When Al8Cu4Mg in I4/mmm is calculated with r²SCAN, the mean Bader charge (Mg) is 1.61 e, the mean Bader charge (Cu) is -1.59 e and the mean Bader charge (Al) is 0.59 e.

When β1-ThK2F6 is calculated with r²SCAN, the mean Bader charge (K) is 0.90 e, the mean Bader charge (Th) is 3.03 e and the mean Bader charge (F) is -0.80 e.

We ran r²SCAN on Zn16CrZr2 in R3m and found that its mean Bader charge (Zr) is 1.44 e, its mean Bader charge (Cr) is 0.46 e and its mean Bader charge (Zn) is -0.21 e.

When In3RhY2 in Pmm2 is calculated with r²SCAN, the mean Bader charge (Y) is 1.63 e, the mean Bader charge (Rh) is -1.44 e and the mean Bader charge (In) is -0.61 e.